First-principles data

r2SCAN+rVV10 gives the P4/mmm Ba2Nb5O9 (001)/I4/mmm K2MgH4 (001) interface, coincidence cell 2 a minimum atom–atom distance between film and substrate of 2.04 Å and an interfacial dipole shift of 1.47 eV.